The point defect B_C in TiC2O6 (space group No. 14) (25% B doping) was studied in HSE06 hybrid DFT, where its a equals 4.838 Å, its lattice parameter b equals 8.029 Å, its mean dopant-site bond length (CN = 3) equals 1.359 Å and its change in cell volume per atom equals 4.404 %.
Within HSE06 hybrid DFT, Se substituting for S in BeAg2GeS4 (space group I-4) (3.12% Se) is found to have an a of 5.683 Å, a c-axis length of 9.896 Å, a mean dopant-site bond length (CN = 4) of 2.472 Å and a change in cell volume per atom of 0.480 %.
Within HSE06 hybrid DFT, W substituting for Mo in Cs3MoO3F3 (space group R3) (1 in 4) is found to have an a of 6.780 Å, a c-axis length of 16.59 Å, a mean dopant-site bond length (CN = 3) of 1.770 Å and a change in cell volume per atom of 0.092 %.
The point defect Al_W in strontium tungsten oxide (space group No. 15) (substitution level 1/4) was studied in r2SCAN meta-GGA, where its a equals 7.672 Å, its lattice parameter b equals 12.00 Å, its c-axis length equals 5.430 Å, its mean dopant-site bond length (CN = 4) equals 1.764 Å and its change in cell volume per atom equals -0.140 %.